According to r2SCAN+rVV10, an O vacancy near the interface of amorphous HfO2 on one-layer WSe2 (3-coordinated site (all Hf) in amorphous HfO2, 1.5 Å away from interface 2) (remark: one site in one model; shallow levels aren't counted; a nearby site is lower; a lower state of another sort isn't counted; a lower structure may be missing) has a stable charge across the gap of monolayer WSe2 of 2 e.